First-principles data

formula & theory & remark & Φm,eff [eV] \\
\hline
amorphous ZrO2 with an Y3Zr metal gate & r²SCAN & a learned potential made the glass; this method failed a lab check: effective work function on HfO₂ & 3.624 \\
amorphous ZrO2 with a largely disordered NbPt metal gate, with 4.5 interfacial O atoms per nm² & r²SCAN & a learned potential made the glass; this method failed its lab check & 4.218 \\
amorphous Al2O3 with a Hf3Pt metal gate & r²SCAN & a learned potential made the glass; this method failed a lab check: effective work function on HfO₂ & 3.802 \\
amorphous HfO2 with an AgMo metal gate & r²SCAN & a learned potential made the glass; this method failed a lab check: effective work function on HfO₂ & 3.939 \\
amorphous HfO2 with a crystalline NbRu metal gate, with 7 interfacial O atoms per nm² & r²SCAN & a learned potential made the glass; this method failed its lab check & 4.461 \\
amorphous Al2O3 with a crystalline Ni3Nb metal gate, with 4.5 interfacial O atoms per nm² & r²SCAN & a learned potential made the glass; this method failed its lab check & 4.653 \\
largely disordered Ca3Hf on amorphous ZrO2 with 4.5 O/nm² between them & r²SCAN & a learned potential made the glass; this method failed its lab check & 3.551 \\
amorphous ZrO2 with a crystalline Ti3HfN4 metal gate, with 4.5 interfacial O atoms per nm² & r²SCAN & a learned potential made the glass; this method failed its lab check & 4.647 \\